DFT results

Calculations on pyrite-type SiN2 with mBEEF (remark: doubtful) yield a mh* (harmonic average over directions) of 0.717 m₀.

With HSE06@PBE, we obtain for tetragonal Ag2AlGaSe4 (silver aluminum gallium selenide) [I-4] (ε_biax = -0.8% in the (001) plane) a calculated energy gap of 1.79 eV.

With DFT (PBEsol), we obtain for H3GaNF3 [Aem2] (+2.25% biaxial strain in the (010) plane) a strain energy Es of 1.410 meV atom⁻¹ and a mean in-plane stress (negative in compression) of 1.619 GPa.

With DFT (PBEsol), we obtain for AgCuAlInS4 [I-4] a compression modulus of 77 GPa.